thermal Ti(CH3CH(CH3)O)4–SiH3CH3 ALD of Ti5Si3 onto a Ti5Si3(0001) slab terminated by both Si and Ti, doses: 10 Pa for 2 s then 100 Pa for 10 s, with 5 s purges
functional: a mean-field microkinetic model on optB88-vdW//rev-vdW-DF2 (worse than guessing on published processes)
remark: this model missed its lab check; the model has no sink for the precursor's carbon, so any that stays limits growth; saturation is unsure, as dense layers rebuild the surface; no growth of Ti5Si3, with solid TiO favoured; that may be false, as this functional puts deposition too far uphill
net Si deposition per ALD cycle at 100 °C: 0.00 atoms/nm²
net Ti deposition per ALD cycle at 100 °C: 0.00 atoms/nm²
net Si deposition per ALD cycle at 200 °C: 0.022 atoms/nm²
net Ti deposition per ALD cycle at 200 °C: 0.00 atoms/nm²

thermal ALD of TiSi2 on Si-terminated C49-TiSi2(021) (axes a < c < b) from Ti(N(CH3)2)3Cp, then SiH3Cl, doses: 10 Pa for 2 s then 100 Pa for 10 s, with 5 s purges
functional: a mean-field microkinetic model on optB88-vdW//rev-vdW-DF2 (worse than guessing on published processes)
remark: this model missed its lab check; the model has no sink for the precursor's carbon, so any that stays limits growth; saturation is unsure, as dense layers rebuild the surface; no growth of TiSi2, with solid Si3N4 favoured; that may be false, as this functional puts deposition too far uphill
net Si deposition per ALD cycle at 100 °C: 0.00 atoms/nm²
net Ti deposition per ALD cycle at 100 °C: 0.00 atoms/nm²

thermal ALD of TiSi on Si-terminated TiSi(210) (axes b < c < a) from TiCpCl3, then SiH4, then H2, doses: 10 Pa for 2 s then 100 Pa for 10 s then 100 Pa for 10 s, with 5 s purges
functional: a mean-field microkinetic model on r²SCAN+rVV10//rev-vdW-DF2 (worse than guessing on published processes)
remark: this model missed its lab check; the model has no sink for the precursor's carbon, so any that stays limits growth; some by-products' volatility is assumed; no growth of TiSi, with solid SiC favoured; that may be false, as this functional puts deposition too far uphill
net Si deposition per ALD cycle at 200 °C: 0.00 atoms/nm²
net Ti deposition per ALD cycle at 200 °C: 0.00 atoms/nm²
net Si deposition per ALD cycle at 300 °C: 0.051 atoms/nm²
net Ti deposition per ALD cycle at 300 °C: 0.025 atoms/nm²

thermal ALD of ZrSi2 on Si-terminated ZrSi2(021) (axes c < a < b) from Zr(N(CH3)2)3Cp, then SiH3Cl, doses: 10 Pa for 2 s then 100 Pa for 10 s, with 5 s purges
functional: a mean-field microkinetic model on rev-vdW-DF2 (worse than guessing on published processes)
remark: this model missed its lab check; the model has no sink for the precursor's carbon, so any that stays limits growth; no growth of ZrSi2, with solid SiC favoured; that may be false, as this functional puts deposition too far uphill
net Si deposition per ALD cycle at 300 °C: 0.00 atoms/nm²
net Zr deposition per ALD cycle at 300 °C: 0.00 atoms/nm²
net Si deposition per ALD cycle at 400 °C: 0.0070 atoms/nm²
net Zr deposition per ALD cycle at 400 °C: 0.00 atoms/nm²

RhSi deposition by thermal ALD on (011)-oriented, silicon-terminated RhSi (isostructural with MnP, b < a < c) exposed to Rh(CH2CHCH2)(CO)2 and then Si2H6 in each cycle, doses: 10 Pa for 2 s then 100 Pa for 10 s, with 5 s purges
functional: a mean-field microkinetic model on RPBE//rev-vdW-DF2 (worse than guessing on published processes)
remark: this model missed its lab check; growth from the precursor alone may be false; the model has no sink for the precursor's carbon, so any that stays limits growth; unlimited, CVD-like growth from an endless supply of gas, off the film's composition, with solid C favoured
net Si deposition per ALD cycle at 400 °C: 180 atoms/nm²

WSi2 film grown by thermal ALD from sequential W(CO)6 and Si2H6 exposures, in that order, on Si-terminated tetragonal-phase WSi2(112), doses: 10 Pa for 2 s then 100 Pa for 10 s, with 5 s purges
functional: a mean-field microkinetic model on optB88-vdW//rev-vdW-DF2 (worse than guessing on published processes)
remark: this model missed its lab check; growth from the precursor alone may be false; the model has no sink for the precursor's carbon, so any that stays limits growth; saturation is unsure, as dense layers rebuild the surface; unlimited, CVD-like growth from an endless supply of gas; not yet steady
net Si deposition per ALD cycle at 400 °C: 33 atoms/nm²
net W deposition per ALD cycle at 400 °C: 17 atoms/nm²